First-principles data

Q: What does DFT-LDA give for the (001) face of tetragonal FePt₂ (I4₁/amd, tetragonal) (t_film = 23.0 Å)?
A: The magnetic moment per atom is 1.22 Bohr magnetons per atom.

Task: estimate the DFT-LDA result for the (100) surface of In5N2PAs2 (Imm2) (3.9 Å film).
Answer: valence band maximum below the vacuum level 5.46 eV

Q: What does r2SCAN meta-GGA give for the (001) face of tetragonal TiV (P4/nmm, tetragonal) (t_film = 6.4 Å)?
A: The nearest-neighbor distance averaged over all atoms is 2.603 Å, the slab thickness d between the centres of the outermost atoms is 4.391 Å and the separation of the closest pair of atoms is 2.573 Å.

Task: estimate the GGA-PBEsol result for Ru4CoAl5 (P4/mmm).
Answer: mean density of states in a window of roughly ±0.2 eV centred on EF 0.740 states/eV per atom, GH 112.8 GPa, E_Hill 287.6 GPa, C11 327.2 GPa, C12 155.1 GPa and C13 154.2 GPa

Task: estimate the GGA-PBEsol result for Cr3Mn4 (I4/mmm).
Answer: mean density of states in a window of roughly ±0.2 eV centred on EF 1.318 states/eV per atom, GH 131.4 GPa, E_Hill 343.0 GPa, C11 500.7 GPa, C12 191.0 GPa and C13 197.8 GPa

Q: What does SCAN+rVV10 give for Cd substituting for Cu in LaCuS2 (P21/c) (12.5% Cd)?
A: The calculated widest band gap in the vicinity of the Fermi level is 0.763 eV and the calculated HOMO-LUMO energy gap ΔEHL is 0.000 eV.

Task: estimate the WC result for a Fe atom occupying a Si lattice site (9-fold site) in trigonal Pt₂Si (P31m, trigonal) (substituted fraction x = 1/9).
Answer: mean density of states in a window of roughly ±0.4 eV centred on EF 0.310 states/eV per atom, spin polarization near the Fermi level -1.51 %, net spin magnetization integrated over the cell 4.367 μB and largest on-site spin moment 3.252 μB

Task: estimate the BEEF-vdW result for the (101) surface of SrCo2Sb2 (I4/mmm) (12.0 Å film).
Answer: mean density of states in a window of roughly ±0.2 eV centred on EF 0.935 states/eV per atom, spin polarization near the Fermi level -31.20 % and largest on-site spin moment 1.209 μB